| formula | symmetry | case | method | result |
|---|---|---|---|---|
| PtPdSnSi | No. 26 | -1.5% biaxial strain in the (010) plane | PET-OMat-S (machine-learned potential) | strain energy 3.877 meV/atom; average in-plane stress (tensile positive) -2.149 GPa |
| ordered In0.5Ga1.5O3 | No. 8 | -1% uniaxial strain along [100] | PET-OMat-S+D3(BJ) (machine-learned potential) | strain energy 0.458 meV/atom; uniaxial stress (tension positive) -1.286 GPa |
| ordered W0.5Mo0.5Co3 | No. 187 | +1% uniaxial strain along [11-20] | MACE-MPA-0 (machine-learned potential) | strain energy 1.344 meV/atom; uniaxial stress (tension positive) 3.680 GPa |
| CsRbZrF6 | P-3m1 | -1.5% uniaxial strain along [1-100] | r²SCAN | strain energy 0.558 meV/atom; uniaxial stress (tension positive) -0.497 GPa |
| L11 PtPd | R-3m | -2% biaxial strain in the (0001) plane | PET-OMat-S (machine-learned potential) | strain energy 13.35 meV/atom; average in-plane stress (tensile positive) -7.325 GPa |
| NaLiNb2O6 | No. 146 | -2% biaxial strain in the (0001) plane | CHGNet 0.3.0 (machine-learned potential) | strain energy 4.144 meV/atom; average in-plane stress (tensile positive) -2.854 GPa |
| w-boron nitride | No. 186 | +3% biaxial strain in the (0001) plane | non-SCC DFTB (tight binding) | strain energy 23.93 meV/atom; average in-plane stress (tensile positive) 18.49 GPa |
| CdSnSb2 | No. 156 | +3% uniaxial strain along [0001] | SevenNet-0 (machine-learned potential) | strain energy 3.296 meV/atom; uniaxial stress (tension positive) 1.022 GPa |